Computed values

FeLi4NbO12W2 (P1) / r2SCAN meta-GGA / ΔHf -2.38 eV atom⁻¹